{"formula": "tetragonal VPd₂Ag", "sg": "P4/mmm, tetragonal", "xc": "mBEEF", "theoretical bandgap [eV]": 0.00}
{"formula": "rhombohedral In₃AlN₃Sb", "sg": "R3m, rhombohedral", "xc": "MACE-MPA-0 (machine-learned potential)", "lowest zone-center optical phonon frequency (negative if imaginary) [cm-1]": 29.09}